First-principles data

formula  space group  system  functional  result
Pt2 S1 Se7 Ti2  P3m1  substitutional antimony impurity at the selenium site (site 6 of 7), 1 in 21  r²SCAN+D3(BJ)  a-axis lattice constant 3.634 angstrom; lattice constant c 22.46 angstrom; mean dopant–neighbour distance over the 3 closest atoms 2.793 angstrom; atomic volume change ΔΩ/Ω_0 -0.405 %
cubic Laves phase CePt2  -  substitutional nickel impurity at the platinum site, 1 in 16  r2SCAN meta-GGA  D(E) averaged from about 0.4 eV below to about 0.4 eV above E_F 0.934 states/eV per atom; spin polarisation near the Fermi level 46.98 %; net spin magnetization integrated over the cell 7.94 μ_B; highest spin magnetic moment among all atomic sites 0.981 μ_B